Simulation summary

| Compound | Space group | Theory | Result |
|---|---|---|---|
| Ni$_4$Sc$_5$Si$_6$ | Immm | DFT-r2SCAN | B$_0$ 133 GPa |
| In2Ga3P3S3 | Pmm2 | DFT-r2SCAN | volume per atom 23 Å^3/atom |